Simulation summary

crystal & case & method & remark & activation energy [eV] & reverse barrier height measured from the adsorbed product state [eV] & overall activation energy (maximum energy increase from any state to any later state, including desorption) [eV] \\
\hline
a-SiO$_2$ at a surface coverage of 4.1 OH/nm² & reaction O-H* + O-In(OH)2* → (O)2In(OH)* + H2O (condensation; following O-H* + InMe3 → O-InMe2* + CH4 and then O-InMe2* + H2O → O-InMe(OH)* + CH4 and then O-InMe(OH)* + H2O → O-In(OH)2* + CH4; the grafted In is bonded to one O and one OH of the surface), lateral cell size 1.45 nm² & rev-vdW-DF2//r2SCAN+rVV10 & not checked against measurements; one patch of a glass that a learned potential made & 0.16 & 0.10 & 0.94 \\